DFT results

crystal; symmetry; method; result
Li2CaIrCl8; P-1; r²SCAN+rVV10; "electron mass (at 11° from the normal to the bc plane) 12 m_e; electron mass (at 11° from b) 20 m_e"
SrAmO4; Pbcm; DFT (r2SCAN); "electron mass (along a) 1.7 m_e; electron mass (along b) 5.9 m_e; electron mass (along c) 7.8 m_e"